First-principles data

1. monoclinic Ga2O3, Hg replacing Ga, charge +1, spin 1, on the Ga site with 6 O at a mean 2.00 Å, about Cs symmetry, nucleus: Hg with 6 O at 2.09 to 2.20 Å, part of the defect and with the most spin: DFT-HSE06 (remark: the isotropic part lacks core polarization) isotropic ¹⁹⁹Hg hyperfine coupling a -1707 MHz, anisotropic ¹⁹⁹Hg hyperfine constant b (A∥ = a + 2b) -17.9 MHz
2. monoclinic HfO2 (P21/c), Hg on Hf's site, charge -3, spin 1/2, about C1 symmetry, nucleus: Hg with 6 O at 2.28 to 2.59 Å, part of the defect and with the most spin: DFT-HSE06 (remark: this charge is never the stable one; the isotropic part lacks core polarization) isotropic ¹⁹⁹Hg hyperfine coupling a 31831 MHz, anisotropic ¹⁹⁹Hg hyperfine constant b (A∥ = a + 2b) 13.4 MHz